With r2SCAN+rVV10, we obtain for BaPtP2O7 (C2/c) a ΔEf of -2.31 eV atom⁻¹. Calculations on CoFe4Ni2 (R-3m, no. 166) with r2SCAN meta-GGA yield a ΔEf of -0.06 eV atom⁻¹. Calculations on ZnV2O6 (Pbcn) with r2SCAN meta-GGA yield a ΔEf of -2.32 eV atom⁻¹. With r2SCAN meta-GGA, we obtain for Fe8Sn (R-3) a ΔEf of 0.03 eV atom⁻¹.